{"formula": "RbAu4In2 intermetallic", "sg": "I4/mcm", "xc": "r²SCAN", "states at the Fermi level per eV per atom of its element (Au 5d)": 0.068, "states at the Fermi level per eV per atom of its element (In 5s)": 0.075, "states at the Fermi level per eV per atom of its element (In 5p)": 0.52}